Simulation summary

At the r2SCAN+rVV10 level, As2 Hg1 K2 Rb2 (R-3m) shows an electrons per atom (filled shells, As 4s) of 1.8, a band centre from the valence band top (filled shells, As 4s) of -9.37 eV, an electrons per atom (filled shells, As 4p) of 4.6 and a band centre from the valence band top (filled shells, As 4p) of -0.86 eV. At the r²SCAN level, Zr2ZnAl3 (P63/mmc) shows an electrons per atom (filled shells, Zr 4d) of 3.2, a band centre from the Fermi level (filled shells, Zr 4d) of -1.51 eV, an electrons per atom (filled shells, Zn 3d) of 9.9, a band centre from the Fermi level (filled shells, Zn 3d) of -7.56 eV, an electrons per atom (filled shells, Al 3p) of 2.5 and a band centre from the Fermi level (filled shells, Al 3p) of -3.36 eV. According to r2SCAN+rVV10, Ce1 S4 Tl2 U1 (P2/m) has an electrons per atom (filled shells, Tl 6s) of 1.9, a band centre from the valence band top (filled shells, Tl 6s) of -5.59 eV, an electrons per atom (filled shells, Tl 6p) of 0.9, an electrons per atom (filled shells, Ce 5d) of 1.7, an electrons per atom (filled shells, Ce 4f) of 1.2 and a band centre from the valence band top (filled shells, Ce 4f) of -0.45 eV. At the r²SCAN level, Sc3Zr2Zn (P4/mmm) shows an electrons per atom (filled shells, Sc 3d) of 1.9, a band centre from the Fermi level (filled shells, Sc 3d) of -1.16 eV, an electrons per atom (filled shells, Zr 4d) of 3.3, a band centre from the Fermi level (filled shells, Zr 4d) of -1.10 eV, an electrons per atom (filled shells, Zn 3d) of 9.9 and a band centre from the Fermi level (filled shells, Zn 3d) of -7.22 eV. At the r²SCAN level, YMg4In2 (P42/mnm) shows an electrons per atom (filled shells, Y 4d) of 2.1, a band centre from the Fermi level (filled shells, Y 4d) of -1.57 eV, an electrons per atom (filled shells, In 5s) of 1.5, a band centre from the Fermi level (filled shells, In 5s) of -5.94 eV, an electrons per atom (filled shells, In 5p) of 3.5 and a band centre from the Fermi level (filled shells, In 5p) of -2.16 eV. At the r2SCAN+rVV10 level, Ba2 Bi1 S6 Ta1 (C2/m) shows an electrons per atom (filled shells, Ba 5p) of 6.0, a band centre from the valence band top (filled shells, Ba 5p) of -12.20 eV, an electrons per atom (filled shells, Bi 6s) of 1.9, a band centre from the valence band top (filled shells, Bi 6s) of -9.97 eV, an electrons per atom (filled shells, Bi 6p) of 2.1 and an electrons per atom (filled shells, Ta 5d) of 3.5. According to r2SCAN+rVV10, C16H13CuIN2P (P-1) has an electrons per atom (filled shells, C 2p) of 2.8, a band centre from the valence band top (filled shells, C 2p) of -5.60 eV, an electrons per atom (filled shells, P 3p) of 2.8, a band centre from the valence band top (filled shells, P 3p) of -4.86 eV, an electrons per atom (filled shells, I 5p) of 5.6 and a band centre from the valence band top (filled shells, I 5p) of -1.16 eV. According to r²SCAN, Ca1 Ga1 Si1 (I4_1md) has an electrons per atom (filled shells, Ga 4s) of 1.1, a band centre from the Fermi level (filled shells, Ga 4s) of -7.55 eV, an electrons per atom (filled shells, Ga 4p) of 2.7, a band centre from the Fermi level (filled shells, Ga 4p) of -3.30 eV, an electrons per atom (filled shells, Si 3p) of 3.3 and a band centre from the Fermi level (filled shells, Si 3p) of -3.01 eV. According to r2SCAN+U, Ba5Mn3O12F (P63/m) has an electrons per atom (filled shells, Ba 5p) of 5.9, a band centre from the valence band top (filled shells, Ba 5p) of -11.06 eV, an electrons per atom (filled shells, Mn 3d) of 4.8, a band centre from the valence band top (filled shells, Mn 3d) of -4.29 eV, an electrons per atom (filled shells, O 2p) of 5.0 and a band centre from the valence band top (filled shells, O 2p) of -2.86 eV. At the r²SCAN level, Cu9 La1 Ni3 (C2/m) shows an electrons per atom (filled shells, La 5d) of 2.5, a band centre from the Fermi level (filled shells, La 5d) of -3.22 eV, an electrons per atom (filled shells, La 4f) of 0.2, a band centre from the Fermi level (filled shells, La 4f) of -2.26 eV, an electrons per atom (filled shells, Ni 3d) of 9.0 and a band centre from the Fermi level (filled shells, Ni 3d) of -1.67 eV. At the r²SCAN level, Co1 Fe1 Ge1 Si1 (P2_1) shows an electrons per atom (filled shells, Fe 3d) of 7.1, a band centre from the Fermi level (filled shells, Fe 3d) of -2.26 eV, an electrons per atom (filled shells, Co 3d) of 8.0, a band centre from the Fermi level (filled shells, Co 3d) of -2.29 eV, an electrons per atom (filled shells, Ge 4s) of 1.4 and a band centre from the Fermi level (filled shells, Ge 4s) of -9.93 eV. At the r²SCAN level, Mg8Pd2Ga (Cm) shows an electrons per atom (filled shells, Pd 4d) of 9.7, a band centre from the Fermi level (filled shells, Pd 4d) of -3.29 eV, an electrons per atom (filled shells, Ga 4s) of 1.7, a band centre from the Fermi level (filled shells, Ga 4s) of -6.37 eV, an electrons per atom (filled shells, Ga 4p) of 3.9 and a band centre from the Fermi level (filled shells, Ga 4p) of -2.37 eV. According to r2SCAN+rVV10, C18H38Cl4CrO4Zn2 (P-1) has an electrons per atom (filled shells, C 2p) of 2.9, a band centre from the valence band top (filled shells, C 2p) of -6.57 eV, an electrons per atom (filled shells, O 2p) of 4.3, a band centre from the valence band top (filled shells, O 2p) of -6.46 eV, an electrons per atom (filled shells, Cl 3p) of 5.6 and a band centre from the valence band top (filled shells, Cl 3p) of -4.13 eV. At the r²SCAN level, Ca2ScPt7Si3 (I-4m2) shows an electrons per atom (filled shells, Sc 3d) of 1.8, a band centre from the Fermi level (filled shells, Sc 3d) of -3.25 eV, an electrons per atom (filled shells, Pt 5d) of 9.1, a band centre from the Fermi level (filled shells, Pt 5d) of -3.83 eV, an electrons per atom (filled shells, Si 3p) of 3.1 and a band centre from the Fermi level (filled shells, Si 3p) of -4.05 eV. At the r²SCAN level, Al3 C3 Ti4 V2 (C2/c) shows an electrons per atom (filled shells, Ti 3d) of 2.9, a band centre from the Fermi level (filled shells, Ti 3d) of -2.36 eV, an electrons per atom (filled shells, V 3d) of 3.8, a band centre from the Fermi level (filled shells, V 3d) of -2.35 eV, an electrons per atom (filled shells, Al 3p) of 2.3 and a band centre from the Fermi level (filled shells, Al 3p) of -2.85 eV. At the r²SCAN level, Ni4 Sn1 Zn1 (C2/m) shows an electrons per atom (filled shells, Sn 5p) of 3.2 and a band centre from the Fermi level (filled shells, Sn 5p) of -4.55 eV. According to r2SCAN+U, Nd2NiO4 (Cmce) has an electrons per atom (filled shells, Nd 5d) of 1.3, a band centre from the valence band top (filled shells, Nd 5d) of -3.64 eV, an electrons per atom (filled shells, Ni 3d) of 8.2, a band centre from the valence band top (filled shells, Ni 3d) of -2.95 eV, an electrons per atom (filled shells, O 2p) of 5.0 and a band centre from the valence band top (filled shells, O 2p) of -3.14 eV. According to r²SCAN, Zn4 Zr5 (P6_3/mcm) has an electrons per atom (filled shells, Zr 4d) of 3.4, a band centre from the Fermi level (filled shells, Zr 4d) of -1.43 eV, an electrons per atom (filled shells, Zn 3d) of 9.9 and a band centre from the Fermi level (filled shells, Zn 3d) of -7.05 eV. According to r2SCAN+rVV10, Ge1 Te3 Y4 (Cmmm) has an electrons per atom (filled shells, Y 4d) of 2.1, an electrons per atom (filled shells, Ge 4s) of 1.4, a band centre from the Fermi level (filled shells, Ge 4s) of -8.58 eV, an electrons per atom (filled shells, Ge 4p) of 3.3, a band centre from the Fermi level (filled shells, Ge 4p) of -2.13 eV and an electrons per atom (filled shells, Te 5s) of 1.6. According to r²SCAN, Ag1 Zn11 Zr1 (C2/m) has an electrons per atom (filled shells, Zr 4d) of 3.8, a band centre from the Fermi level (filled shells, Zr 4d) of -1.79 eV, an electrons per atom (filled shells, Ag 4d) of 9.8, a band centre from the Fermi level (filled shells, Ag 4d) of -5.88 eV, an electrons per atom (filled shells, Zn 3d) of 10 and a band centre from the Fermi level (filled shells, Zn 3d) of -7.83 eV. According to r²SCAN, Sc3Ir3Ge2B (P-62m) has an electrons per atom (filled shells, Sc 3d) of 1.9, a band centre from the Fermi level (filled shells, Sc 3d) of -2.77 eV, an electrons per atom (filled shells, Ir 5d) of 7.9, a band centre from the Fermi level (filled shells, Ir 5d) of -3.43 eV, an electrons per atom (filled shells, Ge 4s) of 1.4 and a band centre from the Fermi level (filled shells, Ge 4s) of -9.51 eV. According to r²SCAN, Ag1 Ba8 Sr2 (C2/m) has an electrons per atom (filled shells, Ba 5p) of 6.0, a band centre from the Fermi level (filled shells, Ba 5p) of -14.66 eV, an electrons per atom (filled shells, Ag 4d) of 9.9 and a band centre from the Fermi level (filled shells, Ag 4d) of -5.19 eV. At the r2SCAN+rVV10 level, C11H11ClFeSi (Cc) shows an electrons per atom (filled shells, Cl 3p) of 5.4 and a band centre from the valence band top (filled shells, Cl 3p) of -3.89 eV. At the r²SCAN level, Co2 Ga4 Sc3 (C2/m) shows an electrons per atom (filled shells, Sc 3d) of 1.8, a band centre from the Fermi level (filled shells, Sc 3d) of -1.76 eV, an electrons per atom (filled shells, Co 3d) of 7.8, a band centre from the Fermi level (filled shells, Co 3d) of -2.02 eV, an electrons per atom (filled shells, Ga 4s) of 1.2 and a band centre from the Fermi level (filled shells, Ga 4s) of -6.70 eV.